Formula & Space group & Case & Functional & Result & experiment \\
\hline
chalcopyrite silver indium telluride & - & spin polarization neglected & r²SCAN+rVV10 & mass per unit volume 5.94 g/cc; atomization energy per atom 3.03 eV/atom & AgInTe2 (I-42d): cohesive energy 2.68 eV per atom (heat of atomization); AgInTe2 (chalcopyrite, I-42d): density 6.12 g/cm³ (X-ray) \\
trigonal TiNb$_2$O$_6$ & P321 & - & r2SCAN meta-GGA & mass per unit volume 5.42 g/cc; E$_{compound}$ − E$_{competing}$ phases 49 meV atom⁻¹; atomization energy per atom 6.77 eV/atom; density of states at the Fermi level 0.40 per eV per atom & - \\
triclinic Ba$_{16}$HgMn$_7$I$_{48}$ & P$\bar{1}$ & - & r²SCAN+U+rVV10 & mass per unit volume 5.11 g/cc; E$_{compound}$ − E$_{competing}$ phases 5 meV atom⁻¹ & - \\
rhombohedral Ba$_{16}$Zr$_3$Ti$_{12}$IrO$_{48}$ & R3m & - & r2SCAN meta-GGA & mass per unit volume 6.23 g/cc; E$_{compound}$ − E$_{competing}$ phases 3 meV atom⁻¹; atomization energy per atom 6.46 eV/atom & - \\
low-temperature argyrodite Ag$_9$GaSe$_6$ & - & - & r2SCAN meta-GGA & mass per unit volume 7.19 g/cc; E$_{compound}$ − E$_{competing}$ phases -8 meV atom⁻¹; atomization energy per atom 2.98 eV/atom & - \\
two-layer pseudowollastonite (calcium metasilicate) & - & - & r²SCAN+rVV10 & mass per unit volume 2.96 g/cc; E$_{compound}$ − E$_{competing}$ phases 16 meV atom⁻¹; atomization energy per atom 6.42 eV/atom & density 2.91 g/cm³ (pseudowollastonite) \\
Fe2TiSi & Fm-3m & - & r²SCAN+rVV10 & mass per unit volume 6.97 g/cc; E$_{compound}$ − E$_{competing}$ phases -50 meV atom⁻¹; atomization energy per atom 5.45 eV/atom & - \\
monoclinic RhPd$_{15}$B$_8$ & Cm & - & r2SCAN meta-GGA & mass per unit volume 9.77 g/cc; E$_{compound}$ − E$_{competing}$ phases 1 meV atom⁻¹; atomization energy per atom 5.14 eV/atom; density of states at the Fermi level 0.27 per eV per atom & - \\
rhombohedral Zr$_2$CN & R$\bar{3}$m & - & r2SCAN meta-GGA & mass per unit volume 6.88 g/cc; E$_{compound}$ − E$_{competing}$ phases 8 meV atom⁻¹; atomization energy per atom 7.47 eV/atom; density of states at the Fermi level 0.25 per eV per atom & - \\
orthorhombic Rb$_3$GaSb$_2$ & Ibam & - & r²SCAN+rVV10 & mass per unit volume 3.90 g/cc; E$_{compound}$ − E$_{competing}$ phases 24 meV atom⁻¹; atomization energy per atom 2.37 eV/atom & - \\
monoclinic Y$_5$Ir$_2$O$_{12}$ & C2/m & - & r2SCAN meta-GGA & mass per unit volume 6.74 g/cc; E$_{compound}$ − E$_{competing}$ phases 9 meV atom⁻¹; atomization energy per atom 6.50 eV/atom & - \\
hexagonal rubidium hexafluoromanganate(IV) & - & - & r²SCAN+U & mass per unit volume 3.89 g/cc; E$_{compound}$ − E$_{competing}$ phases -62 meV atom⁻¹ & density 3.98 g/cm³ (hexagonal, K2MnF6 type, X-ray density) \\